First-principles data

HSE06 on r²SCAN geometries run on a-InGaZnO4 obtained at a quenching rate of 270 K ps⁻¹, Zn atom (bonded to 3 O; 2.86 Å from the defect) at interstitial H (charge -1; as H on metal; nearest metals In at 1.9 Å, In at 1.9 Å, Zn at 2.9 Å, Ga at 3.1 Å and Zn at 3.7 Å) (remark: such values missed their lab check; a learned potential made the glass; usually not the lowest form at this charge) finished: C_Q (e²qQ/h) of ⁶⁷Zn = 48.3 MHz